Computed values

Compound  Symmetry  Functional  Shear modulus [GPa]  Young's modulus E [GPa]  Poisson ratio (ν)  Theoretical density [g cm⁻³]  Inverse volume compressibility [GPa]  A^U
Hf2Ti3Zn3  Pmmm  r2SCAN  52.7  136  0.29  8.43  106  1.2
Ti6CuGa5  No. 65  r2SCAN  65.6  168  0.28  6.34  125  1.2
La13Zn2  No. 2  r2SCAN  14.5  36.3  0.25  6.15  24.1  0.84
ZrIrZn  No. 63  r2SCAN  72.7  191  0.31  11.3  170  0.25
Ba3Sr2Sb3  No. 193  r2SCAN+rVV10  20.2  49.7  0.23  4.99  29.4  0.35
Ba3AgBiO6  R-3c  r2SCAN  33.0  88.0  0.33  7.11  86.7  0.63
Ti3NbAl3  No. 176  r2SCAN  72.7  184  0.27  4.61  131  0.03
ordered Hf1.5Ti0.5Ru  No. 123  r2SCAN  81.3  208  0.28  12.2  154  0.27
ordered SnSe0.25S0.75  No. 6  r2SCAN+rVV10  21.2  52.1  0.23  5.34  30.2  1.7
ScFe6Sn6  No. 191  r2SCAN  65.3  163  0.25  8.16  107  0.34
C2H10N2Nd2O16S4  P-1  r2SCAN+rVV10  21.6  56.4  0.30  3.31  45.9  1.3
Mg4RuIrSi2  P-6m2  r2SCAN  63.2  158  0.25  5.53  96.0  0.47